Simulation summary

Calculations on the Se_{As} defect in GeSi2As3 (space group C2/m) (4i site at (0.04, 0, 0.33)) with DFT-HSE06 yield a (0/+1) defect level above the top of the valence band of 1.14 eV, a (0/+1) defect level below the bottom of the conduction band of 0.12 eV, a (-1/0) defect level above the top of the valence band of 1.16 eV and a (-1/0) defect level below the bottom of the conduction band of 0.09 eV. Calculations on the Se_{Sb} defect in IrSb2 (space group P21/c) (at (0.16, 0.64, 0.32) on a 4e lattice site) with DFT-HSE06 yield a (-1/+1) defect level above the top of the valence band of 0.51 eV and a (-1/+1) defect level below the bottom of the conduction band of 0.25 eV. Calculations on interstitial B in wurtzite BP (space group P63mc) with DFT-HSE06 (remark: further charges may be stable) yield a (-1/+1) defect level above the top of the valence band of 0.97 eV and a (-1/+1) defect level below the bottom of the conduction band of 0.74 eV. Calculations on the Si_{V} defect in V8BaO21 (space group P-1) (2i site at (0.46, 0.18, 0.08)) with r2SCAN with HSE06 band edges (remark: further charges may be stable) yield a (+1/+2) defect level above the top of the valence band of 1.28 eV, a (+1/+2) defect level below the bottom of the conduction band of 1.13 eV, a (-1/0) defect level above the top of the valence band of 1.55 eV and a (-1/0) defect level below the bottom of the conduction band of 0.87 eV. Calculations on the F_{i} defect in zinc-blende InP with DFT-HSE06 yield a (-1/+1) defect level above the top of the valence band of 0.26 eV and a (-1/+1) defect level below the bottom of the conduction band of 1.15 eV. Calculations on the v_{Se} defect in CuLaSe2 (space group P21/c) (at (0.41, 0.11, 0.72) on a 4e lattice site) with DFT-HSE06 (remark: further charges may be stable) yield a (0/+2) defect level above the top of the valence band of 0.98 eV and a (0/+2) defect level below the bottom of the conduction band of 0.74 eV. With r2SCAN with HSE06 band edges, we obtain for the Ti_{Nb} defect in fergusonite NbLaO4 (space group C2/c) a (-1/+1) defect level above the top of the valence band of 1.15 eV and a (-1/+1) defect level below the bottom of the conduction band of 4.22 eV. Calculations on the H_{i} defect in herzenbergite (SnS) with DFT-HSE06 yield a (-1/+1) defect level above the top of the valence band of 0.96 eV and a (-1/+1) defect level below the bottom of the conduction band of 0.22 eV. With DFT-HSE06, we obtain for N on S's site in chalcopyrite CuInS2 (space group I-42d) a (-1/0) defect level above the top of the valence band of 0.43 eV and a (-1/0) defect level below the bottom of the conduction band of 0.77 eV. With r2SCAN with HSE06 band edges, we obtain for O on N's site in Ba2MgC6O6N6 (space group R-3) (remark: further charges may be stable) a (-1/+1) defect level above the top of the valence band of 4.21 eV and a (-1/+1) defect level below the bottom of the conduction band of 1.49 eV. Calculations on the Nb_{Hf} defect in Hf3Ba4O10 (space group I4/mmm) (2a site at (0, 0, 0)) with r2SCAN with HSE06 band edges yield a (0/+1) defect level above the top of the valence band of 4.21 eV, a (0/+1) defect level below the bottom of the conduction band of 0.97 eV and a (-1/0) defect level below the bottom of the conduction band of 0.60 eV. With DFT-HSE06, we obtain for the N_{Sb} defect in half-Heusler PdYSb a (-1/0) defect level above the top of the valence band of 0.08 eV and a (-1/0) defect level below the bottom of the conduction band of 0.35 eV. Calculations on the Se_{Bi} defect in Bi2Se3 (space group C2/m) (4i site at (0.23, 0, 0.7)) with DFT-HSE06 (remark: further charges may be stable) yield a (-1/+1) defect level above the top of the valence band of 0.76 eV and a (-1/+1) defect level below the bottom of the conduction band of 0.08 eV. Calculations on the v_{In} defect in Mo2InBi3O12 (space group C2/c) with DFT-HSE06 (remark: further charges may be stable) yield a (+2/+3) defect level above the top of the valence band of 0.57 eV and a (+2/+3) defect level below the bottom of the conduction band of 3.38 eV. Calculations on the Bi_{N} defect in antiperovskite BiCa3N with DD-RSH-CAM yield a (0/+1) defect level above the top of the valence band of 0.00 eV and a (0/+1) defect level below the bottom of the conduction band of 1.08 eV. Calculations on the v_{Sb} defect in ZnBa2Sb2 (space group Ibam) with DD-RSH-CAM (remark: further charges may be stable) yield a (+1/+2) defect level above the top of the valence band of 0.07 eV, a (+1/+2) defect level below the bottom of the conduction band of 0.80 eV, a (0/+1) defect level above the top of the valence band of 0.84 eV and a (0/+1) defect level below the bottom of the conduction band of 0.03 eV. With DD-RSH-CAM, we obtain for the Al_{Ge} defect in argutite (GeO2) (remark: further charges may be stable) a (0/+1) defect level above the top of the valence band of 1.29 eV and a (0/+1) defect level below the bottom of the conduction band of 3.91 eV. With DFT-HSE06, we obtain for the C_{P} defect in CdAsP (space group I212121) a (-1/+1) defect level above the top of the valence band of 0.45 eV and a (-1/+1) defect level below the bottom of the conduction band of 0.70 eV. Calculations on Gd on Ga's site in Ga2SiS (space group I-42d) with r2SCAN with HSE06 band edges (remark: 4f levels left out) yield a (0/+1) defect level above the top of the valence band of 0.55 eV, a (0/+1) defect level below the bottom of the conduction band of 1.57 eV and a (-1/0) defect level below the bottom of the conduction band of 0.19 eV. Calculations on the O_{As} defect in ordered In0.25Ga0.75As (space group P-43m) with DFT-HSE06 yield a (-1/+1) defect level above the top of the valence band of 0.84 eV and a (-1/+1) defect level below the bottom of the conduction band of 0.16 eV. Calculations on the Mn_{Zn} defect in WZn3N4 (space group Pmn21) (Wyckoff site 4b, x = 0.25, y = 0.33, z = 0.5) with r2SCAN with HSE06 band edges yield a (+2/+3) defect level above the top of the valence band of 0.32 eV. With DFT-HSE06, we obtain for Pb vacancy in PbSe (space group Cmcm) a (0/+2) defect level above the top of the valence band of 0.34 eV, a (0/+2) defect level below the bottom of the conduction band of 0.99 eV, a (-2/0) defect level above the top of the valence band of 0.37 eV and a (-2/0) defect level below the bottom of the conduction band of 0.96 eV. With DD-RSH-CAM, we obtain for the Rh_{i} defect in RhSbS3 (space group Pnma) a (+2/+3) defect level above the top of the valence band of 0.29 eV, a (+2/+3) defect level below the bottom of the conduction band of 0.88 eV, a (-1/0) defect level above the top of the valence band of 0.66 eV and a (-1/0) defect level below the bottom of the conduction band of 0.52 eV. With r2SCAN with HSE06 band edges, we obtain for the Nb_{Hf} defect in ordered Hf0.5Ti0.5O2 (space group P2/c) (remark: further charges may be stable) a (0/+1) defect level above the top of the valence band of 3.53 eV and a (0/+1) defect level below the bottom of the conduction band of 1.30 eV. With DFT-HSE06, we obtain for the S_{Sb} defect in YSbS3 (space group P21/m) a (-1/+1) defect level above the top of the valence band of 0.37 eV and a (-1/+1) defect level below the bottom of the conduction band of 1.02 eV. With r2SCAN with HSE06 band edges, we obtain for vanadium replacing Y in Y2BaSi2O7F2 (space group P-1) (2i site at (0.17, 0.2, 0.62)) a (+1/+2) defect level above the top of the valence band of 1.24 eV, a (+1/+2) defect level below the bottom of the conduction band of 5.69 eV, a (0/+1) defect level above the top of the valence band of 2.33 eV, a (0/+1) defect level below the bottom of the conduction band of 4.59 eV, a (-1/0) defect level above the top of the valence band of 4.12 eV and a (-1/0) defect level below the bottom of the conduction band of 2.81 eV. With DD-RSH-CAM, we obtain for the F_{S} defect in CdCu2GeSe2S2 (space group C2) a (-1/+1) defect level above the top of the valence band of 1.25 eV and a (-1/+1) defect level below the bottom of the conduction band of 0.38 eV. With DD-RSH-CAM, we obtain for the Cr_{Cu} defect in wittichenite Cu3BiS3 (4a site at (0.06, 0.17, 0.6)) a (0/+1) defect level above the top of the valence band of 1.44 eV, a (0/+1) defect level below the bottom of the conduction band of 0.60 eV, a (-1/0) defect level above the top of the valence band of 1.81 eV and a (-1/0) defect level below the bottom of the conduction band of 0.24 eV. With r2SCAN with HSE06 band edges, we obtain for the Ni_{Hf} defect in Hf2CN4 (space group P-3m1) a (+1/+2) defect level above the top of the valence band of 0.25 eV and a (0/+1) defect level above the top of the valence band of 0.42 eV. Calculations on the O_{N} defect in β-ZrNBr with r2SCAN+rVV10 with HSE06 band edges (remark: further charges may be stable) yield a (0/+1) defect level above the top of the valence band of 2.27 eV. With DD-RSH-CAM, we obtain for the B_{Mo} defect in molybdenite (MoS2) (space group P63/mmc) (remark: further charges may be stable) a (-1/0) defect level above the top of the valence band of 0.35 eV and a (-1/0) defect level below the bottom of the conduction band of 0.99 eV. With DD-RSH-CAM, we obtain for the Sn_{In} defect in InCuTe2 (space group I-42d) a (0/+1) defect level above the top of the valence band of 0.87 eV, a (0/+1) defect level below the bottom of the conduction band of 0.48 eV, a (-1/0) defect level above the top of the valence band of 1.19 eV and a (-1/0) defect level below the bottom of the conduction band of 0.15 eV.